Computed values

1. Zn2InGaAl2Sn2N8 in Pc: r²SCAN+rVV10 signed distance to the hull of all other phases (positive above) 17 meV per atom
2. tetragonal Ta8W11SnBi in P4mm: DFT (r2SCAN) (remark: with spin-orbit coupling) signed distance to the hull of all other phases (positive above) 51 meV per atom
3. rhombohedral KSc4Zr4Nb2C9F2 in R-3m: r²SCAN+rVV10 signed distance to the hull of all other phases (positive above) 46 meV per atom, cohesive energy 6.99 eV per atom, density of states at the Fermi energy 0.11 per eV per atom
4. monoclinic PdInTe4 in C2/c: r²SCAN+rVV10 signed distance to the hull of all other phases (positive above) 50 meV per atom, density of states at the Fermi energy 0.41 per eV per atom
5. monoclinic Ca2Ag3AuZr2O8 in P2: DFT (r2SCAN) (remark: with spin-orbit coupling) signed distance to the hull of all other phases (positive above) 36 meV per atom
6. monoclinic BaH2S4 in P2_1: rev-vdW-DF2 signed distance to the hull of all other phases (positive above) 44 meV per atom
7. tetragonal Ba2RhPdB2N2 in P-4m2: DFT (r2SCAN) signed distance to the hull of all other phases (positive above) 91 meV per atom, density of states at the Fermi energy 0.13 per eV per atom
8. CaMg3Ni2H8 in P21: DFT (r2SCAN) signed distance to the hull of all other phases (positive above) 14 meV per atom
9. orthorhombic Ca4La6IrPd39Al10 in Pmm2: DFT (r2SCAN) signed distance to the hull of all other phases (positive above) 26 meV per atom, density of states at the Fermi energy 0.25 per eV per atom
10. orthorhombic Ni9Al6Si10 in Imm2: DFT (r2SCAN) signed distance to the hull of all other phases (positive above) 19 meV per atom, density of states at the Fermi energy 0.19 per eV per atom
11. monoclinic Sc2ZrMoN4 in P2/c: DFT (r2SCAN) signed distance to the hull of all other phases (positive above) 34 meV per atom, density of states at the Fermi energy 0.18 per eV per atom
12. FeGe16Si6O44(PO4) in P1: DFT (r2SCAN) signed distance to the hull of all other phases (positive above) 60 meV per atom
13. orthorhombic W3Ni4Pt2 in Immm: DFT (r2SCAN) (remark: with spin-orbit coupling) signed distance to the hull of all other phases (positive above) 35 meV per atom
14. Sr2Nb2O7 in P41212: r²SCAN+rVV10 signed distance to the hull of all other phases (positive above) 75 meV per atom
15. triclinic Mg24CrV5O30 in P1: r²SCAN+U signed distance to the hull of all other phases (positive above) 29 meV per atom
16. CdAl2GeAs4 in I-4: r²SCAN+rVV10 signed distance to the hull of all other phases (positive above) 31 meV per atom